crystal	symmetry	method	volume [Å³/atom]
ordered ZnSnSb₀.₅P₁.₅	C2, no. 5	DFT (LDA)	23.5